wurtzite GaN [P63mc], interstitial F next to interstitial F, charge -1, Cs symmetry; HSE06 at r2SCAN's lattice; minimum F-Ga bond distance at the defect site: 1.919 Å; 2nd-shortest F-Ga bond distance at the defect site: 1.930 Å